Calculated properties

formula & space group & system & theory & remark & surface energy [J/m²] \\
\hline
Ti3GeC(110) surface & Cmcm, no. 63 & 12.1 Å slab & DFT-LDA & doubtful: it includes the strain energy of another functional's geometry & 2.88 \\
Ti4RuPd(101) surface & P4/mmm, no. 123 & 8.7 Å slab & r2SCAN meta-GGA & - & 2.38 \\
Y3PtZn2 & P-3m1 & (11-20) surface, 9.8 Å film & MS-B86bl & doubtful: it includes the strain energy of another functional's geometry & 1.04 \\
La4YGa5(101) surface & P4/mmm, no. 123 & 7.2 Å slab & PET-OMat-S (machine-learned potential) & - & 0.85 \\
Zr2Sn & Pnma & (001) surface, 13.7 Å film & DFT (PBEsol) & - & 1.87 \\
AuAl(001) surface & P4/nmm, no. 129 & 21.0 Å slab & WC & - & 1.03 \\
BiAs3(0001) surface & R-3m, no. 166 & 3.7 Å slab & WC & doubtful: it includes the strain energy of another functional's geometry & 0.23 \\
Sr2Pt2Al3(100) surface & C2/m, no. 12 & 14.6 Å slab & DFT (PBEsol) & - & 1.11 \\
fluorite PaO2(110) surface & - & 7.6 Å slab & DFT (PBEsol) & - & 1.45 \\
LaZnSi(11-20) surface & P63/mmc, no. 194 & 8.3 Å slab & BLYP & doubtful: it includes the strain energy of another functional's geometry & 1.03 \\
Nb2Ti3C5 & C2/m & (100) surface, 17.8 Å film & r2SCAN meta-GGA & - & 3.85 \\
AuCu3-type YTl3(111) surface & Pm-3m, no. 221 & 8.1 Å slab & PET-MAD-S 1.6 (machine-learned potential) & - & 0.72 \\